Calculated properties

## trigonal Al₃CuNiPt (P3m1, trigonal)
GGA-PBE results
calculated energy gap: 0.0 eV